Ba2NbTiO6 in #123 by WC => density of electronic states g(E) within roughly 0.2 eV on either side of the Fermi level 0.209 states/eV per atom
TiNb2CN2 in #107 by PBE => density of electronic states g(E) within roughly 0.2 eV on either side of the Fermi level 0.412 states/eV per atom
ordered Si0.5Ge0.125Sn0.375 in #8, ε_biax = -4.5% in the (001) plane by PBE => density of electronic states g(E) within roughly 0.2 eV on either side of the Fermi level 0.188 states/eV per atom
ordered Ta0.5Nb0.5Mo in #47 by PBEsol => density of electronic states g(E) within roughly 0.2 eV on either side of the Fermi level 0.645 states/eV per atom, average vF 6.873 10⁵ m/s